First-principles data

We ran PBEsol on HSE06 geometries on an Au atom occupying a Si lattice site in 4H-SiC (4H polytype, charge +1, spin 1, on the hexagonal site of Si, about Cs symmetry, nucleus: C with 3 Si at 1.86 Å and 1 Au at 2.14 Å, with the most spin) (remark: the ground state is unsure) and found that its A_iso(¹³C) is 15.7 MHz, its axial component b of the carbon-13 hyperfine tensor (A∥ = a + 2b) is 13.3 MHz and its net spin within the atom's Voronoi cell is 0.317 electrons.

When Ga on C's site in C (Fd-3m) (charge +1, spin 1, about C3v symmetry, nucleus: C with 3 C at 1.51 Å and 1 Ga at 1.76 Å, 2.95 Å from the atom with the most spin) is calculated with HSE06 (remark: probably depends on the cell's size), the A_iso(¹³C) is -4.20 MHz, the axial component b of the carbon-13 hyperfine tensor (A∥ = a + 2b) is -0.65 MHz, the net spin within the atom's Voronoi cell is 0.008 electrons, the net s-electron spin within the atom's projector augmented-wave sphere is -0.001 electrons and the net p-electron spin within the atom's projector augmented-wave sphere is 0.006 electrons.